{"formula": "O vacancy with 2 added H atoms near the amorphous SiO2/amorphous InGaZnO4 interface", "case": "d_int = 3.1 Å (in a-InGaZnO4, from interface #2)", "xc": "r2SCAN", "remark": "one site in one model; not checked against measurements", "binding energy of 2 H relative to free atoms (positive = bound), with the Fermi level at the conduction band minimum of amorphous InGaZnO4 [eV]": 5.75}